Calculated properties

Q: What does r²SCAN give for niobium monoxide (NbO) (Pm-3m)?
A: The bulk modulus is 260 GPa.

Q: What does r²SCAN give for Bi3Hf on amorphous ZrO2 (remark: a learned potential made the glass)?
A: The work function of the parted electrode is 3.82 eV and the unrelaxed work of separation is 1.16 J/m².

Q: What does r2SCAN+rVV10 give for In(001) [I4/mmm] on top of AlN(11-20) [P63mc]?
A: The shortest distance across is 2.28 Å and the interface dipole is 0.354 eV.

Q: What does r2SCAN+rVV10 with HSE06 band edges give for BaTiO3(100) [P4mm] with a MgGeP2(001) [I-42d] overlayer?
A: The valence offset (film less substrate) is 2.84 eV and the conduction offset (film less substrate) is 1.64 eV.